Calculated properties

1. BaZnAl3 (space group I-4m2), (100) surface, 13.4 Å film: HSE06 hybrid DFT (remark: doubtful: the k-mesh, or the interpolation on it, may be too coarse) mean density of states in a window of roughly ±0.2 eV centred on EF 0.380 states/eV per atom